Relaxed structures from a DFT study of these cases:
- MoCl5 adsorbed on a full inhibitor layer of aniline (bound by aniline + OH* → C6H6N* + H2O; 4.6 per nm²) on hydroxylated monoclinic HfO2(-111), with 2.3 terminal OH and 2.3 bridging OH per nm²
- the reaction [C6H6N]* + MoCl5 → Cl* + [C6H6N]MoCl4 at a full inhibitor layer of aniline (bound by aniline + OH* → C6H6N* + H2O; 4.6 per nm²) on hydroxylated monoclinic HfO2(-111), with 2.3 terminal OH and 2.3 bridging OH per nm²
- the reaction MoCl5 → MoCl4* + Cl* at a full inhibitor layer of aniline (bound by aniline + OH* → C6H6N* + H2O; 4.6 per nm²) on hydroxylated monoclinic HfO2(-111), with 2.3 terminal OH and 2.3 bridging OH per nm²
- MoCl5 adsorbed on a full inhibitor layer of aniline (bound by aniline + OH* → C6H6N* + H2O; 4.6 per nm²), less one molecule per cell, on hydroxylated monoclinic HfO2(-111), with 2.3 terminal OH and 2.3 bridging OH per nm²
- the reaction [C6H6N]* + MoCl5 → Cl* + [C6H6N]MoCl4 at a full inhibitor layer of aniline (bound by aniline + OH* → C6H6N* + H2O; 4.6 per nm²), less one molecule per cell, on hydroxylated monoclinic HfO2(-111), with 2.3 terminal OH and 2.3 bridging OH per nm²
- the reaction MoCl5 → MoCl4* + Cl* at a full inhibitor layer of aniline (bound by aniline + OH* → C6H6N* + H2O; 4.6 per nm²), less one molecule per cell, on hydroxylated monoclinic HfO2(-111), with 2.3 terminal OH and 2.3 bridging OH per nm²
- the reaction O-H* + MoCl5 → O-MoCl4* + HCl at a full inhibitor layer of aniline (bound by aniline + OH* → C6H6N* + H2O; 4.6 per nm²), less one molecule per cell, on hydroxylated monoclinic HfO2(-111), with 2.3 terminal OH and 2.3 bridging OH per nm²

They can include metastable forms and reference structures, such as a clean host or a free molecule. Learned potentials proposed many of the starting structures, and made any amorphous part.

A slab (C30ClH36Hf36N5O72), relaxed in r2SCAN+rVV10 with the first 45 atoms held:
180
Lattice="11.8704 0 0 -4.9449 11.0328 0 0 0 32.5" pbc="T T F"
H 5.751 0.775 6.004
H 0.148 4.439 6
H 6.411 8.122 6.001
O 6.536 0.742 6.556
O 0.933 4.409 6.553
O 7.196 8.091 6.554
H 7.313 2.317 6.789
H 1.708 5.995 6.787
H -3.897 9.674 6.787
O 7.827 3.063 7.194
O 2.221 6.74 7.193
O -3.384 10.418 7.194
O 10.59 0.437 7.717
O 4.985 4.115 7.717
O -0.62 7.793 7.717
O 4.18 0.523 7.891
O -1.425 4.201 7.891
O 4.84 7.878 7.891
O 1.743 1.992 8.309
Hf 9.5 2.307 8.263
O 8.008 5.67 8.308
Hf 3.895 5.984 8.263
O 2.403 9.348 8.307
Hf -1.71 9.662 8.263
Hf 6.26 0.164 8.485
O 8.253 0.694 8.528
Hf 3.756 2.563 8.468
Hf 0.655 3.841 8.484
O 2.648 4.372 8.528
Hf -1.849 6.241 8.467
Hf 6.92 7.519 8.484
O -2.957 8.05 8.527
Hf 4.416 9.918 8.467
Hf 0.508 0.409 8.787
Hf 6.774 4.087 8.787
Hf 1.168 7.764 8.787
O 5.817 2.115 9.188
O 0.213 5.793 9.187
O 6.478 9.47 9.187
O -0.555 2.245 9.378
O 5.71 5.923 9.378
O 0.105 9.6 9.378
O 8.502 3.201 9.729
O 2.897 6.879 9.728
O -2.708 10.556 9.728
O 3.705 2.781 10.435
O -1.903 6.463 10.434
O 4.365 10.14 10.436
O 6.622 0.158 10.79
O 1.011 3.827 10.783
O 7.279 7.506 10.787
O 0.202 0.301 10.943
O 6.471 3.976 10.943
O 0.862 7.657 10.941
Hf 5.491 1.978 11.294
Hf -0.115 5.657 11.293
Hf 6.153 9.332 11.298
Hf -0.263 2.283 11.55
Hf 6.001 5.963 11.548
Hf 0.397 9.639 11.547
O 4.222 0.413 11.593
O -1.386 4.088 11.587
O 4.881 7.766 11.587
O 9.635 1.677 11.715
Hf 8.516 3.499 11.744
O 4.03 5.357 11.704
Hf 2.906 7.172 11.747
O -1.573 9.035 11.711
Hf -2.7 10.849 11.748
Hf 8.366 0.108 12.001
Hf 2.751 3.799 11.996
Hf -2.851 7.474 12.003
O 1.777 1.798 12.339
O 8.038 5.477 12.341
O 2.435 9.154 12.339
O 7.24 1.951 12.522
O 1.63 5.627 12.493
O -3.973 9.307 12.5
O 4.539 2.975 12.853
O -1.077 6.634 12.861
O 5.188 10.302 12.87
O -0.22 2.634 13.575
O 6.035 6.303 13.577
O 0.429 9.967 13.573
O 8.804 3.54 13.9
O 3.203 7.212 13.901
O -2.399 10.899 13.911
O 2.421 3.666 14.105
O -3.192 7.345 14.117
O 3.071 11.018 14.119
Hf 1.491 1.687 14.493
Hf 7.746 5.364 14.493
Hf 2.138 9.03 14.495
O 5.653 1.386 14.8
Hf 7.631 1.964 14.76
Hf 4.51 3.216 14.809
O 0.049 5.069 14.846
Hf 2.02 5.646 14.804
Hf -1.111 6.883 14.826
Hf -3.587 9.328 14.819
Hf 5.155 10.561 14.84
O 0.233 0.132 14.897
O 6.512 3.792 14.933
O 0.893 7.474 14.908
O 6.316 8.746 14.862
Hf -1.25 3.494 15.035
Hf 5.007 7.174 15.037
Hf -0.593 10.849 15.024
O 9.69 1.564 15.298
O 4.099 5.228 15.318
O -1.514 8.904 15.333
O -2.346 5.321 15.539
O 3.918 8.997 15.541
O 3.288 1.667 15.557
N 0.419 2.717 16.271
N 6.654 6.376 16.289
N 1.045 10.06 16.275
H 1.015 3.54 16.423
H 7.253 7.183 16.499
H 1.627 10.888 16.457
N 1.975 5.469 16.92
N -3.639 9.183 16.936
H -0.22 6.989 17.003
H 6.065 10.743 17.001
Cl 7.442 1.749 17.227
H 2.85 5.11 17.289
H -2.764 8.846 17.324
C 6.43 5.711 17.541
C 0.278 2.121 17.57
C 0.852 9.495 17.58
H 2.315 1.467 17.682
H 8.385 4.844 17.654
H 2.775 8.562 17.665
H 10.075 2.681 17.787
C -0.178 6.224 17.776
H 4.449 6.526 17.794
C 6.07 9.958 17.757
H -1.101 10.38 17.845
C 1.016 5.501 17.918
C 7.251 9.217 17.916
C 1.369 1.528 18.207
C 7.431 4.961 18.154
C 5.217 5.877 18.213
C 1.855 8.757 18.203
C -0.93 2.222 18.258
C -0.317 9.771 18.295
H 4.166 10.528 18.542
H -2.085 6.738 18.581
C -1.175 6.173 18.737
C 5.05 9.919 18.696
C 1.197 4.805 19.127
C 7.391 8.501 19.12
H 2.115 4.245 19.272
H -3.563 7.949 19.299
C 7.221 4.385 19.401
C 1.251 1.061 19.511
C 5 5.293 19.453
C 1.691 8.302 19.506
C 10.826 1.753 19.558
C -0.483 9.312 19.595
C 5.185 9.156 19.848
H 8.014 3.8 19.852
C -0.999 5.441 19.903
H 2.111 0.61 19.994
H 4.058 5.456 19.963
H 2.482 7.722 19.968
H 9.876 1.839 20.072
C 6.004 4.539 20.052
C 0.214 4.786 20.102
C 6.379 8.473 20.064
H -1.4 9.533 20.13
C 0.047 1.174 20.193
C 0.526 8.576 20.207
H 4.392 9.134 20.585
H -1.78 5.406 20.652
H 5.84 4.084 21.021
H 0.385 4.224 21.012
H 6.519 7.895 20.971
H -0.046 0.798 21.205
H 0.395 8.207 21.217

A slab (C30Cl5H37Hf36MoN5O73, net moment 1 μB), relaxed in r2SCAN+rVV10 with the first 45 atoms held:
187
Lattice="11.8704 0 0 -4.9449 11.0328 0 0 0 30" pbc="T T F"
H 5.751 0.775 6.004
H 0.148 4.439 6
H 6.411 8.122 6.001
O 6.536 0.742 6.556
O 0.933 4.409 6.553
O 7.196 8.091 6.554
H 7.313 2.317 6.789
H 1.708 5.995 6.787
H -3.897 9.674 6.787
O 7.827 3.063 7.194
O 2.221 6.74 7.193
O -3.384 10.418 7.194
O 10.59 0.437 7.717
O 4.985 4.115 7.717
O -0.62 7.793 7.717
O 4.18 0.523 7.891
O -1.425 4.201 7.891
O 4.84 7.878 7.891
O 1.743 1.992 8.309
Hf 9.5 2.307 8.263
O 8.008 5.67 8.308
Hf 3.895 5.984 8.263
O 2.403 9.348 8.307
Hf -1.71 9.662 8.263
Hf 6.26 0.164 8.485
O 8.253 0.694 8.528
Hf 3.756 2.563 8.468
Hf 0.655 3.841 8.484
O 2.648 4.372 8.528
Hf -1.849 6.241 8.467
Hf 6.92 7.519 8.484
O -2.957 8.05 8.527
Hf 4.416 9.918 8.467
Hf 0.508 0.409 8.787
Hf 6.774 4.087 8.787
Hf 1.168 7.764 8.787
O 5.817 2.115 9.188
O 0.213 5.793 9.187
O 6.478 9.47 9.187
O -0.555 2.245 9.378
O 5.71 5.923 9.378
O 0.105 9.6 9.378
O 8.502 3.201 9.729
O 2.897 6.879 9.728
O -2.708 10.556 9.728
O 3.721 2.796 10.434
O -1.899 6.469 10.429
O 4.358 10.142 10.434
O 6.629 0.167 10.797
O 1.013 3.843 10.786
O 7.277 7.496 10.784
O 0.193 0.302 10.948
O 6.475 3.974 10.948
O 0.864 7.66 10.942
Hf 5.498 1.983 11.294
Hf -0.111 5.656 11.289
Hf 6.146 9.335 11.296
O -1.394 4.09 11.545
Hf 0.397 9.648 11.55
O 4.221 0.417 11.557
Hf -0.275 2.297 11.573
Hf 6.002 5.961 11.553
O 4.881 7.76 11.581
O 9.63 1.675 11.73
O 4.03 5.36 11.705
Hf 2.906 7.176 11.746
O -1.561 9.03 11.722
Hf -2.699 10.852 11.732
Hf 8.525 3.5 11.757
Hf 8.367 0.106 12.013
Hf 2.755 3.808 11.985
Hf -2.848 7.466 11.986
O 1.78 1.816 12.29
O 2.431 9.153 12.346
O 8.039 5.472 12.351
O 1.623 5.638 12.511
O -3.965 9.297 12.471
O 7.238 1.962 12.558
O 4.55 2.958 12.869
O -1.09 6.594 12.856
O 5.152 10.264 12.864
O -0.243 2.689 13.587
O 6.024 6.282 13.588
O 0.462 10.055 13.573
O 8.855 3.552 13.944
O 3.212 7.207 13.897
O -2.355 10.897 13.858
O 2.44 3.704 14.081
O -3.19 7.355 14.101
O 3.074 11.028 14.142
Hf 1.499 1.695 14.407
Hf 7.764 5.369 14.502
Hf 2.152 9.036 14.489
O 0.228 0.107 14.657
Hf -3.575 9.349 14.74
Hf 7.647 1.994 14.768
Hf 4.503 3.24 14.821
Hf 2.016 5.664 14.795
Hf -1.122 6.894 14.81
O 0.88 7.501 14.793
Hf 5.168 10.552 14.847
O 6.324 8.739 14.854
O 5.684 1.437 14.956
O 6.523 3.813 14.966
O 0.064 5.103 14.981
Hf 5.009 7.177 15.045
Hf -0.593 10.88 15.023
Hf -1.204 3.493 15.21
O 9.676 1.543 15.346
O -1.503 8.922 15.312
O 4.062 5.236 15.38
O 3.282 1.67 15.491
O 3.915 8.979 15.547
O -2.343 5.361 15.55
O 0.495 2.509 15.987
N 6.665 6.423 16.297
N 1.077 10.1 16.292
H 7.254 7.252 16.427
H 1.76 10.858 16.379
H 11.206 0.193 16.798
H 0.954 2.694 16.835
H -0.166 7.448 16.801
N -3.64 9.423 16.861
N 2.015 5.935 16.977
N 7.744 1.929 17.074
H 8.749 1.863 17.23
H -2.814 9.047 17.315
H 2.818 5.452 17.368
H 5.102 2.193 17.529
C 6.09 10.388 17.478
H -1.277 10.735 17.458
C 6.538 5.862 17.612
C 0.697 9.825 17.643
H 8.59 5.266 17.725
C -0.124 6.815 17.68
H 4.476 6.427 17.845
C 7.184 9.542 17.752
C 1.094 6.135 17.934
Cl -1.298 3.559 17.951
C -0.564 10.216 18.103
H 4.134 11.027 18.061
Cl 2.305 3.091 18.212
H 2.568 8.95 18.206
C 7.132 1.945 18.267
C 7.656 5.348 18.265
C 5.337 5.96 18.316
C 4.976 10.395 18.308
C 5.723 2.077 18.41
H -2.052 7.389 18.37
C -1.121 6.896 18.621
C 1.591 9.263 18.557
C 7.153 8.819 18.957
H 7.998 8.192 19.221
C 1.309 5.725 19.292
H 8.996 1.773 19.377
C -0.939 10.045 19.428
C 7.917 1.8 19.462
C 4.938 9.63 19.461
C 7.588 4.977 19.602
H 2.315 5.471 19.598
C 5.262 5.568 19.646
C 5.147 2.033 19.655
H 4.076 2.149 19.759
Mo 0.482 3.392 19.833
C 6.059 8.877 19.801
H -1.918 10.381 19.755
Cl 0.483 1.097 19.904
C -0.937 6.393 19.91
C 1.232 9.12 19.89
H 8.475 4.588 20.09
H 4.074 9.665 20.113
H 4.33 5.662 20.191
C 6.391 5.089 20.298
C 0.32 5.918 20.266
C -0.031 9.503 20.331
H -1.735 6.436 20.64
H 1.939 8.691 20.591
C 7.32 1.716 20.693
H 6.074 8.309 20.724
C 5.929 1.826 20.799
H 6.333 4.798 21.34
H 0.553 5.721 21.306
Cl -1.284 3.404 21.383
H -0.306 9.383 21.371
Cl 2.114 3.527 21.527
H 7.936 1.6 21.576
H 5.446 1.779 21.768

A slab (C30Cl5H37Hf36MoN5O73, net moment 1 μB), relaxed in r2SCAN+rVV10 with the first 45 atoms held:
187
Lattice="11.8704 0 0 -4.9449 11.0328 0 0 0 30" pbc="T T F"
H 5.751 0.775 6.004
H 0.148 4.439 6
H 6.411 8.122 6.001
O 6.536 0.742 6.556
O 0.933 4.409 6.553
O 7.196 8.091 6.554
H 7.313 2.317 6.789
H 1.708 5.995 6.787
H -3.897 9.674 6.787
O 7.827 3.063 7.194
O 2.221 6.74 7.193
O -3.384 10.418 7.194
O 10.59 0.437 7.717
O 4.985 4.115 7.717
O -0.62 7.793 7.717
O 4.18 0.523 7.891
O -1.425 4.201 7.891
O 4.84 7.878 7.891
O 1.743 1.992 8.309
Hf 9.5 2.307 8.263
O 8.008 5.67 8.308
Hf 3.895 5.984 8.263
O 2.403 9.348 8.307
Hf -1.71 9.662 8.263
Hf 6.26 0.164 8.485
O 8.253 0.694 8.528
Hf 3.756 2.563 8.468
Hf 0.655 3.841 8.484
O 2.648 4.372 8.528
Hf -1.849 6.241 8.467
Hf 6.92 7.519 8.484
O -2.957 8.05 8.527
Hf 4.416 9.918 8.467
Hf 0.508 0.409 8.787
Hf 6.774 4.087 8.787
Hf 1.168 7.764 8.787
O 5.817 2.115 9.188
O 0.213 5.793 9.187
O 6.478 9.47 9.187
O -0.555 2.245 9.378
O 5.71 5.923 9.378
O 0.105 9.6 9.378
O 8.502 3.201 9.729
O 2.897 6.879 9.728
O -2.708 10.556 9.728
O 3.709 2.783 10.432
O -1.9 6.464 10.431
O 4.366 10.15 10.439
O 6.629 0.159 10.798
O 1.012 3.829 10.792
O 7.277 7.516 10.783
O 6.466 3.974 10.941
O 0.861 7.66 10.942
O 0.202 0.301 10.952
Hf 5.497 1.973 11.285
Hf -0.115 5.657 11.289
Hf 6.145 9.345 11.312
Hf 5.996 5.969 11.534
O 4.221 0.408 11.579
Hf -0.269 2.289 11.582
O -1.385 4.087 11.571
O 4.874 7.768 11.566
Hf 0.402 9.647 11.556
O 9.637 1.681 11.724
Hf 8.52 3.501 11.739
O 4.026 5.36 11.706
Hf 2.903 7.18 11.74
O -1.567 9.024 11.713
Hf -2.696 10.83 11.746
Hf 8.384 0.103 12.021
Hf 2.753 3.804 11.988
Hf -2.858 7.474 11.989
O 1.793 1.786 12.321
O 8.03 5.483 12.314
O 2.43 9.159 12.339
O 7.245 1.957 12.523
O 1.621 5.637 12.503
O -3.979 9.3 12.521
O 4.536 2.958 12.84
O -1.093 6.598 12.864
O 5.189 10.291 12.895
O -0.206 2.651 13.61
O 6.038 6.329 13.56
O 0.433 10.007 13.591
O 8.84 3.59 13.901
O 3.217 7.224 13.883
O -2.379 10.862 13.904
O 2.412 3.675 14.091
O -3.19 7.365 14.092
O 3.066 11.007 14.135
Hf 1.521 1.656 14.419
Hf 7.749 5.365 14.456
Hf 2.163 9.031 14.486
Hf 7.618 1.98 14.739
Hf 4.502 3.219 14.784
Hf 2.009 5.677 14.775
Hf -1.112 6.919 14.812
O 0.858 7.5 14.774
Hf -3.623 9.289 14.848
O 0.267 0.102 14.885
O 5.66 1.397 14.874
O 6.51 3.789 14.879
O 6.307 8.729 14.916
Hf 5.16 10.587 14.913
O 0.066 5.075 15.003
Hf 4.998 7.153 15.036
Hf -1.293 3.519 15.127
Hf -0.595 10.844 15.056
O 9.685 1.602 15.177
O 4.072 5.22 15.274
O -1.518 8.927 15.383
O 3.292 1.672 15.487
O -2.353 5.381 15.513
O 3.925 8.98 15.556
O 0.589 2.58 16.161
N 6.641 6.245 16.243
N 1.137 10.082 16.295
H 1.784 10.881 16.269
H 7.303 7.026 16.405
H 1.125 3.329 16.487
N 7.655 1.757 16.92
N 2.133 6.092 16.866
N -3.634 8.606 16.955
H 8.649 1.678 17.128
H -0.566 6.055 17.098
H -2.631 8.605 17.118
H 3.087 5.959 17.177
H 4.974 1.777 17.302
H 4.499 5.047 17.426
Cl 10.486 0.005 17.507
C 6.573 5.585 17.504
H 5.588 8.316 17.566
Cl 10.294 3.451 17.738
C 1.166 9.726 17.673
H 3.305 9.875 17.814
H 8.663 5.823 17.859
H -0.951 9.515 17.872
Cl 2.006 0.334 17.988
C -0.023 6.301 18.004
C 1.382 6.337 17.988
C 6.997 1.797 18.099
C 5.375 5.123 18.051
Mo 0.219 1.774 18.175
C 5.58 1.787 18.2
C 7.645 8.532 18.196
C 7.721 5.533 18.305
C 6.263 8.353 18.411
C -0.007 9.538 18.401
C 2.386 9.756 18.372
Cl 1.784 3.421 18.778
H -1.799 6.258 19.183
C -0.722 6.333 19.197
C 2.031 6.505 19.232
H 3.115 6.549 19.239
H -2.342 8.683 19.208
C 7.742 1.8 19.318
H 8.822 1.786 19.265
C 4.963 1.744 19.428
C 5.292 4.795 19.397
C -3.409 8.59 19.351
H 3.881 1.72 19.474
C 7.641 5.18 19.64
C 5.751 8.232 19.687
H 4.337 4.48 19.801
H 4.687 8.073 19.81
C 0.025 9.502 19.784
C 2.412 9.722 19.754
C 6.414 4.862 20.209
H 8.539 5.168 20.248
Cl -0.478 1.422 20.336
H -0.899 9.429 20.343
H 3.361 9.825 20.267
C -0.06 6.434 20.413
C 1.331 6.53 20.415
C 7.113 1.784 20.534
C 1.229 9.622 20.471
C 5.716 1.739 20.604
C 7.942 8.495 20.625
C 6.575 8.309 20.806
H 6.343 4.63 21.264
H -0.617 6.438 21.342
H 7.708 1.779 21.44
H 1.869 6.62 21.352
H -3.265 8.551 21.48
H 5.216 1.702 21.564
H 1.239 9.626 21.554
H 6.157 8.216 21.801

A slab (C30Cl5H37Hf36MoN5O73, net moment 3 μB), relaxed in r2SCAN+rVV10 with the first 45 atoms held:
187
Lattice="11.8704 0 0 -4.9449 11.0328 0 0 0 30" pbc="T T F"
H 5.751 0.775 6.004
H 0.148 4.439 6
H 6.411 8.122 6.001
O 6.536 0.742 6.556
O 0.933 4.409 6.553
O 7.196 8.091 6.554
H 7.313 2.317 6.789
H 1.708 5.995 6.787
H -3.897 9.674 6.787
O 7.827 3.063 7.194
O 2.221 6.74 7.193
O -3.384 10.418 7.194
O 10.59 0.437 7.717
O 4.985 4.115 7.717
O -0.62 7.793 7.717
O 4.18 0.523 7.891
O -1.425 4.201 7.891
O 4.84 7.878 7.891
O 1.743 1.992 8.309
Hf 9.5 2.307 8.263
O 8.008 5.67 8.308
Hf 3.895 5.984 8.263
O 2.403 9.348 8.307
Hf -1.71 9.662 8.263
Hf 6.26 0.164 8.485
O 8.253 0.694 8.528
Hf 3.756 2.563 8.468
Hf 0.655 3.841 8.484
O 2.648 4.372 8.528
Hf -1.849 6.241 8.467
Hf 6.92 7.519 8.484
O -2.957 8.05 8.527
Hf 4.416 9.918 8.467
Hf 0.508 0.409 8.787
Hf 6.774 4.087 8.787
Hf 1.168 7.764 8.787
O 5.817 2.115 9.188
O 0.213 5.793 9.187
O 6.478 9.47 9.187
O -0.555 2.245 9.378
O 5.71 5.923 9.378
O 0.105 9.6 9.378
O 8.502 3.201 9.729
O 2.897 6.879 9.728
O -2.708 10.556 9.728
O 3.721 2.796 10.435
O -1.898 6.468 10.429
O 4.358 10.142 10.434
O 6.629 0.167 10.798
O 1.013 3.843 10.787
O 7.277 7.496 10.785
O 0.193 0.302 10.949
O 6.475 3.974 10.948
O 0.864 7.66 10.942
Hf 5.498 1.983 11.294
Hf -0.111 5.656 11.288
Hf 6.146 9.335 11.297
O -1.394 4.09 11.545
Hf 0.397 9.648 11.55
O 4.221 0.417 11.556
Hf -0.275 2.297 11.574
Hf 6.002 5.96 11.553
O 4.881 7.76 11.582
O 9.63 1.675 11.729
O 4.029 5.36 11.705
Hf 2.906 7.177 11.745
O -1.561 9.03 11.722
Hf -2.699 10.852 11.731
Hf 8.526 3.5 11.757
Hf 8.367 0.106 12.013
Hf 2.756 3.808 11.984
Hf -2.848 7.466 11.985
O 1.781 1.816 12.29
O 2.431 9.153 12.347
O 8.039 5.472 12.351
O 1.623 5.638 12.512
O -3.966 9.297 12.472
O 7.238 1.962 12.559
O 4.551 2.959 12.869
O -1.091 6.593 12.855
O 5.152 10.265 12.865
O -0.244 2.687 13.588
O 6.024 6.281 13.588
O 0.463 10.056 13.572
O 8.855 3.551 13.945
O 3.213 7.209 13.896
O -2.356 10.897 13.858
O 2.44 3.703 14.081
O -3.19 7.354 14.1
O 3.074 11.028 14.143
Hf 1.499 1.693 14.405
Hf 7.764 5.369 14.501
Hf 2.152 9.036 14.488
O 0.228 0.107 14.658
Hf -3.576 9.348 14.737
Hf 7.647 1.995 14.767
Hf 4.503 3.24 14.822
Hf 2.017 5.665 14.791
Hf -1.122 6.894 14.809
O 0.878 7.502 14.788
Hf 5.168 10.552 14.848
O 6.322 8.739 14.853
O 5.685 1.436 14.956
O 6.523 3.813 14.966
O 0.065 5.103 14.983
Hf 5.009 7.177 15.045
Hf -0.594 10.88 15.023
Hf -1.202 3.494 15.214
O -1.504 8.922 15.309
O 9.673 1.543 15.353
O 4.061 5.236 15.379
O 3.283 1.668 15.49
O -2.343 5.361 15.55
O 3.914 8.98 15.548
O 0.499 2.506 15.988
N 6.665 6.423 16.297
N 1.073 10.102 16.295
H 7.254 7.252 16.428
H 1.762 10.853 16.382
H 11.212 0.197 16.798
H 0.962 2.697 16.831
H -0.173 7.454 16.802
N -3.642 9.418 16.86
N 2.018 5.954 16.975
N 7.739 1.94 17.075
H 8.746 1.888 17.23
H -2.819 9.036 17.311
H 2.822 5.47 17.363
H 5.096 2.165 17.527
C 6.095 10.395 17.48
H -1.292 10.71 17.453
C 6.545 5.857 17.612
C 0.693 9.826 17.644
H 8.602 5.277 17.719
C -0.124 6.823 17.683
C 7.183 9.54 17.751
Cl -1.288 3.56 17.944
C 1.099 6.149 17.933
H 4.48 6.407 17.851
H 9.092 0.018 18.069
C -0.575 10.202 18.102
Cl 2.328 3.116 18.195
H 2.574 8.975 18.215
C 7.129 1.944 18.266
C 7.667 5.349 18.26
C 5.345 5.944 18.318
C 4.983 10.41 18.313
C 5.717 2.054 18.409
H -2.053 7.385 18.377
C -1.119 6.898 18.626
C 1.592 9.277 18.563
C 7.148 8.814 18.954
H 7.987 8.178 19.215
C 1.319 5.737 19.291
H 8.996 1.8 19.378
C -0.951 10.027 19.425
C 7.917 1.809 19.462
C 4.941 9.644 19.466
C 7.604 4.97 19.595
H 2.326 5.49 19.596
C 5.274 5.544 19.646
C 5.141 1.993 19.653
H -1.934 10.351 19.749
H 4.068 2.092 19.757
Mo 0.504 3.404 19.82
C 6.056 8.88 19.801
Cl 0.519 1.105 19.878
C -0.93 6.395 19.914
C 1.231 9.131 19.895
H 8.495 4.586 20.081
H 4.08 9.687 20.121
H 4.342 5.625 20.193
C 6.407 5.069 20.294
C 0.33 5.925 20.267
C -0.038 9.497 20.331
H -1.726 6.433 20.645
H 1.942 8.71 20.598
C 7.32 1.71 20.692
H 6.067 8.309 20.722
C 5.927 1.794 20.796
H 6.352 4.771 21.334
H 0.567 5.727 21.306
Cl -1.258 3.393 21.378
H -0.315 9.374 21.371
Cl 2.142 3.536 21.513
H 7.937 1.601 21.575
H 5.443 1.733 21.764

A slab (C30Cl5H37Hf36MoN5O73, net moment 1 μB), relaxed in r2SCAN+rVV10 with the first 45 atoms held:
187
Lattice="11.8704 0 0 -4.9449 11.0328 0 0 0 30" pbc="T T F"
H 5.751 0.775 6.004
H 0.148 4.439 6
H 6.411 8.122 6.001
O 6.536 0.742 6.556
O 0.933 4.409 6.553
O 7.196 8.091 6.554
H 7.313 2.317 6.789
H 1.708 5.995 6.787
H -3.897 9.674 6.787
O 7.827 3.063 7.194
O 2.221 6.74 7.193
O -3.384 10.418 7.194
O 10.59 0.437 7.717
O 4.985 4.115 7.717
O -0.62 7.793 7.717
O 4.18 0.523 7.891
O -1.425 4.201 7.891
O 4.84 7.878 7.891
O 1.743 1.992 8.309
Hf 9.5 2.307 8.263
O 8.008 5.67 8.308
Hf 3.895 5.984 8.263
O 2.403 9.348 8.307
Hf -1.71 9.662 8.263
Hf 6.26 0.164 8.485
O 8.253 0.694 8.528
Hf 3.756 2.563 8.468
Hf 0.655 3.841 8.484
O 2.648 4.372 8.528
Hf -1.849 6.241 8.467
Hf 6.92 7.519 8.484
O -2.957 8.05 8.527
Hf 4.416 9.918 8.467
Hf 0.508 0.409 8.787
Hf 6.774 4.087 8.787
Hf 1.168 7.764 8.787
O 5.817 2.115 9.188
O 0.213 5.793 9.187
O 6.478 9.47 9.187
O -0.555 2.245 9.378
O 5.71 5.923 9.378
O 0.105 9.6 9.378
O 8.502 3.201 9.729
O 2.897 6.879 9.728
O -2.708 10.556 9.728
O 3.709 2.783 10.432
O -1.9 6.464 10.431
O 4.366 10.15 10.439
O 6.629 0.159 10.798
O 1.012 3.829 10.792
O 7.277 7.516 10.783
O 6.466 3.974 10.941
O 0.861 7.66 10.942
O 0.202 0.301 10.952
Hf 5.497 1.973 11.285
Hf -0.115 5.657 11.289
Hf 6.145 9.345 11.312
Hf 5.996 5.969 11.534
O 4.221 0.408 11.579
Hf -0.269 2.289 11.582
O -1.385 4.087 11.571
O 4.874 7.768 11.566
Hf 0.402 9.647 11.556
O 9.638 1.681 11.724
Hf 8.52 3.501 11.739
O 4.026 5.36 11.706
Hf 2.903 7.18 11.74
O -1.567 9.024 11.713
Hf -2.696 10.83 11.746
Hf 8.384 0.103 12.021
Hf 2.753 3.804 11.988
Hf -2.858 7.474 11.989
O 1.793 1.786 12.321
O 8.03 5.483 12.314
O 2.43 9.159 12.339
O 7.245 1.957 12.523
O 1.621 5.637 12.503
O -3.979 9.3 12.521
O 4.536 2.958 12.84
O -1.093 6.598 12.864
O 5.189 10.291 12.895
O -0.206 2.651 13.61
O 6.038 6.329 13.56
O 0.433 10.007 13.591
O 8.84 3.59 13.901
O 3.217 7.224 13.883
O -2.379 10.862 13.904
O 2.412 3.675 14.091
O -3.19 7.365 14.092
O 3.066 11.007 14.135
Hf 1.521 1.656 14.419
Hf 7.749 5.365 14.457
Hf 2.163 9.031 14.486
Hf 7.618 1.98 14.739
Hf 4.502 3.219 14.784
Hf 2.009 5.677 14.775
Hf -1.112 6.919 14.812
O 0.858 7.5 14.774
Hf -3.622 9.289 14.848
O 0.267 0.102 14.885
O 5.661 1.397 14.874
O 6.51 3.789 14.879
O 6.307 8.729 14.915
Hf 5.16 10.587 14.913
O 0.066 5.076 15.002
Hf 4.998 7.153 15.036
Hf -1.293 3.519 15.127
Hf -0.595 10.844 15.056
O 9.686 1.602 15.177
O 4.071 5.22 15.273
O -1.518 8.927 15.383
O 3.292 1.672 15.487
O -2.353 5.381 15.513
O 3.925 8.98 15.555
O 0.589 2.58 16.161
N 6.64 6.245 16.243
N 1.137 10.082 16.295
H 1.784 10.881 16.269
H 7.302 7.027 16.406
H 1.125 3.33 16.486
N 7.656 1.756 16.92
N 2.133 6.092 16.867
N -3.635 8.606 16.955
H 8.65 1.677 17.127
H -0.566 6.053 17.1
H -2.631 8.605 17.118
H 3.086 5.96 17.177
H 4.975 1.777 17.303
H 4.498 5.047 17.426
Cl 10.486 0.005 17.506
C 6.572 5.585 17.504
H 5.588 8.316 17.567
Cl 10.294 3.452 17.739
C 1.166 9.726 17.673
H 3.305 9.875 17.814
H 8.663 5.823 17.859
H -0.951 9.514 17.871
Cl 2.006 0.333 17.989
C -0.023 6.3 18.005
C 1.382 6.336 17.989
C 6.999 1.797 18.1
C 5.374 5.123 18.051
Mo 0.219 1.774 18.175
C 5.582 1.787 18.201
C 7.645 8.532 18.196
C 7.721 5.532 18.305
C 6.263 8.353 18.411
C -0.007 9.537 18.4
C 2.386 9.756 18.372
Cl 1.784 3.42 18.778
H -1.799 6.258 19.185
C -0.721 6.334 19.199
C 2.032 6.505 19.232
H 3.116 6.549 19.238
H -2.343 8.684 19.208
C 7.744 1.8 19.317
H 8.825 1.785 19.264
C 4.965 1.744 19.43
C 5.292 4.794 19.397
C -3.409 8.59 19.351
H 3.884 1.719 19.476
C 7.64 5.179 19.64
C 5.751 8.232 19.687
H 4.336 4.479 19.801
H 4.686 8.072 19.81
C 0.025 9.502 19.784
C 2.411 9.722 19.754
C 6.413 4.861 20.209
H 8.538 5.167 20.248
Cl -0.478 1.42 20.337
H -0.9 9.429 20.343
H 3.36 9.826 20.267
C -0.059 6.435 20.414
C 1.332 6.531 20.416
C 7.117 1.784 20.534
C 1.229 9.623 20.471
C 5.72 1.739 20.605
C 7.941 8.495 20.625
C 6.575 8.309 20.806
H 6.342 4.629 21.264
H -0.616 6.44 21.343
H 7.712 1.778 21.44
H 1.871 6.622 21.352
H -3.265 8.551 21.481
H 5.219 1.701 21.565
H 1.238 9.627 21.554
H 6.157 8.215 21.801
